We ran r2SCAN on the (112) tetragonal YPaO4 surface (space group I41/amd) and found that its adsorption energy of H2O is -0.73 eV. When the (100) monoclinic ZnSc3Ga5TiO15 surface (space group C2/m) is calculated with r2SCAN, the adsorption energy of H2O is -0.70 eV.